Computed values

LiGeS2 in R-3m / G0W0 from r2SCAN / band narrowing at EF from r2SCAN to G0W0: 2 % / width of the occupied bands in r²SCAN-based single-shot GW: 6.71 eV / Fermi-level renormalisation factor Z from single-shot GW on r²SCAN: 0.67
CsHg2F6 in Fm-3m / G0W0 from r2SCAN / band narrowing at EF from r2SCAN to G0W0: -7 % / width of the occupied bands in r²SCAN-based single-shot GW: 6.88 eV / Fermi-level renormalisation factor Z from single-shot GW on r²SCAN: 0.54
Ca5AsS4 in I4/m, no. 87 / G0W0 from r2SCAN / band narrowing at EF from r2SCAN to G0W0: 4 % / width of the occupied bands in r²SCAN-based single-shot GW: 4.07 eV / Fermi-level renormalisation factor Z from single-shot GW on r²SCAN: 0.49
CdIn5S8 in F-43m, no. 216 / G0W0 from r2SCAN / band narrowing at EF from r2SCAN to G0W0: -9 % / width of the occupied bands in r²SCAN-based single-shot GW: 1.68 eV / Fermi-level renormalisation factor Z from single-shot GW on r²SCAN: 0.67